Simulation summary

HSE06 run on orthorhombic BaNi2BeGe in Pnma finished: calculated VBM–CBM gap = 0.00 eV
HSE06 run on triclinic P4N2H4S4 in P1 finished: calculated VBM–CBM gap = 3.19 eV
HSE06 run on hexagonal RbAgS in P-6m2 finished: calculated VBM–CBM gap = 1.30 eV
r2SCAN run on triclinic Tl5Fe3O7 in P1 finished: calculated VBM–CBM gap = 1.62 eV
PBE run on cubic Mn2Os in Fd-3m finished: calculated VBM–CBM gap = 0.00 eV
DD-r²SCANH with spin-orbit coupling run on rhombohedral Cu3ScS3 in R-3 finished: calculated VBM–CBM gap = 1.78 eV; vs experiment: Cu3ScS3 (trigonal, P-3): band gap 1.86 eV (thermal gap from conductivity)
r2SCAN run on tetragonal lithium ytterbium tetrafluoride finished: calculated VBM–CBM gap = 1.23 eV
PBE run on tetragonal Na3BeICl4 in P4/nmm finished: calculated VBM–CBM gap = 4.69 eV